DFT results

MACE-MPA-0 (machine-learned potential) run on Mg1 O6 Pb1 Ti2 (I4mm, no. 107) finished: average volume per atom = 14.0 Å^3/atom
GLLB-SC run on ordered Hf₀.₅Zr₀.₅S₁.₇₅Se₀.₂₅ (Cm, no. 8) finished: directionally averaged hole effective mass (harmonic mean) = 0.569 m0
r²SCAN run on cubic perovskite potassium tin iodide finished: average volume per atom = 47.5 Å^3/atom
EAM (force field) run on L12 Fe₃Ni (remark: doubtful: the cell is unstable against strain in DFT) finished: bulk modulus B0 = 127 GPa